Compound & Symmetry & Case & Theory & Volume [Å³/atom] \\
\hline
Ti8CN3 & C222 & biaxial ε∥ = +2.4%, (001) plane & PET-MAD-S 1.6 (machine-learned potential) & 13.1 \\
In2SnSiO7 & Cm & - & SevenNet-l3i5 (machine-learned potential) & 13.8 \\